DFT results

Crystal & Space group & Theory & Remark & Highest Γ-point phonon frequency [cm^-1] \\
\hline
LiGdO2 & Pnma & r2SCAN & without LO-TO splitting & 662 \\